DFT results

compound & symmetry & method & remark & density of states within about 0.4 eV of the Fermi energy [states/eV per atom] \\
\hline
ZnPtBi2O8 & P2/m, No. 10 & optPBE-vdW & doubtful: the average over energy may be far from the value at the Fermi level itself, and can even change the other way & 0.280 \\